underdense amorphous InGaZnO4 of density 5.53 g/cm³, O atom (bonded to 2 In, 1 Ga and 1 Zn; 3.11 Å from the defect) at an O vacancy (charge +2; the missing O was bonded to 2 In and 2 Zn; nearest metals In at 2.0 Å, Zn at 2.5 Å, In at 2.6 Å, Zn at 3.1 Å and Zn at 3.3 Å) | HSE06 on r2SCAN geometries (remark: such values missed their lab check; a learned potential made the glass; includes a lasting rearrangement of the glass) | ¹⁷O C_Q: -3.35 MHz
amorphous In-Ga-Zn oxide (In:Ga:Zn = 3:1:1), O atom (of a hydroxyl; neighbours Zn at 1.97 Å (which has 4 O), In at 2.20 Å (6 O); H at 0.988 Å; 0.99 Å from the defect) at interstitial H (charge +1; as a hydroxyl; nearest metals Zn at 2.4 Å, In at 2.6 Å, Ga at 2.7 Å, In at 3.1 Å and In at 3.1 Å) | r2SCAN meta-GGA (remark: such values missed their lab check; a learned potential made the glass) | ¹⁷O C_Q: -4.83 MHz | quadrupolar asymmetry parameter η_Q: 0.61
amorphous In-Ga-Zn oxide (In:Ga:Zn = 4:1:1), O atom (bonded to 4 In; 3.85 Å from the defect) at interstitial H (charge -1; as a hydroxyl; nearest metals In at 2.4 Å, Zn at 2.6 Å, In at 2.8 Å, In at 2.8 Å and In at 3.1 Å) | LAK on r2SCAN geometries (remark: such values missed their lab check; a learned potential made the glass; metals trap two of the electrons, and in HSE06 such forms are almost never as stable as charge +1; includes a lasting rearrangement of the glass) | ¹⁷O C_Q: -2.73 MHz
amorphous In-Ga oxide (In:Ga = 1:1), O atom (bonded to 2 In and 1 Ga; 3.38 Å from the defect) at interstitial H (charge -1; as a hydroxyl; nearest metals Ga at 2.4 Å, In at 2.6 Å, In at 2.7 Å, Ga at 2.8 Å and Ga at 2.9 Å) | HSE06 on r2SCAN geometries (remark: such values missed their lab check; a learned potential made the glass; the structure isn't a minimum in HSE06; metals trap two of the electrons, and in HSE06 such forms are almost never as stable as charge +1; includes a lasting rearrangement of the glass) | ¹⁷O C_Q: 5.52 MHz
In-Ga-Zn oxide (amorphous, 2:1:1 metal atomic ratio), O atom (bonded to 1 Ga and 2 Zn at 1.84 to 1.89 Å), sample 6, generated by quenching, no defect introduced | r2SCAN with semicore states (remark: such values missed their lab check; a learned potential made the glass) | ¹⁷O C_Q: 5.62 MHz
amorphous In-Ga-Zn oxide (In:Ga:Zn = 3:1:2), O atom (bonded to 2 In and 2 Zn; 3.14 Å from the defect) at an O vacancy holding two H (charge 0; as two H on metals; the missing O was bonded to 4 In; nearest metals In at 1.9 Å, In at 2.2 Å, In at 2.4 Å, In at 2.4 Å and Ga at 3.4 Å) | HSE06 on r2SCAN geometries (remark: such values missed their lab check; a learned potential made the glass) | ¹⁷O C_Q: 2.18 MHz